First-principles data

Sr7V2H2O9 (space group Immm, no. 71) by r2SCAN → ρ 5.00 g/cm^3, energy relative to competing phases 7 meV per atom, energy of cohesion 5.24 eV atom⁻¹
B2 CsF by PBE → total magnetic moment per atom 0.0 μ_B/atom
ordered W0.5Mo0.5C (space group Pmm2, no. 25) by r2SCAN → cell volume per atom 10 Å3/atom
SrCu2GeSe4 (space group Ama2, no. 40) by HSE06 → computed smallest direct band-gap energy E_g,dir 1.85 eV
titanium tin sulfide TiSnS3 (space group C2/m, no. 12) by r²SCAN+rVV10 → computed electronic band gap 0.2 eV
LiSrLaH6 (space group I4mm) by r²SCANh → total magnetic moment per atom 0.0 μ_B/atom
tetragonal spinel CdMn2O4 by PBE, unrelaxed → PBE average altermagnetic splitting 0.057 eV, largest altermagnetic splitting between spin-up and spin-down bands in PBE 0.32 eV, highest magnetic moment on any atomic site at the PBE level 3.12 μB
sodium lanthanum selenide NaLaSe2 (space group R-3m, no. 166) by r2SCAN → energy change ΔE on giving off solid Se 3.38 eV atom⁻¹, mass fraction released as Se in the first step 12.3 %
K2RuBr6 (space group I4/mmm) by r²SCAN+rVV10 → ρ 4.12 g/cm^3, energy relative to competing phases -47 meV per atom, energy of cohesion 3.06 eV atom⁻¹
zirconium nickel antimonide ZrNi4Sb (space group F-43m, no. 216) by r2SCAN → maximum on-site magnetic moment 0.35 μB, J_s 0.16 T, magnitude of the spin polarization at the Fermi level 56 %, min(E_non-FM) − E_FM 31 meV per magnetic atom
rubidium beryllium fluoride Rb2BeF4 (space group Pnma, no. 62) by r2SCAN → ε_∞ (r2SCAN) 2.00
η-Mn3N2 (space group I4/mmm, no. 139) by r2SCAN → cell volume per atom 11 Å3/atom
MnFeSiN3 (space group Cc, no. 9) by r2SCAN → maximum on-site magnetic moment 3.67 μB, J_s 0.00 T, min(E_non-FM) − E_FM -441 meV per magnetic atom
Bi2O2Se (space group C2/m, no. 12) by r²SCAN+rVV10 → ρ 8.75 g/cm^3, energy relative to competing phases 87 meV per atom, energy of cohesion 3.73 eV atom⁻¹
palladium cadmium antimonide Pd5CdSb (space group P4/mmm, no. 123) by r2SCAN → E_f -0.4 eV atom⁻¹
CsCr5Te2Se6 (space group C2/m, no. 12) by PBE → maximum on-site magnetic moment 2.80 μB, J_s 0.00 T, min(E_non-FM) − E_FM -6 meV per magnetic atom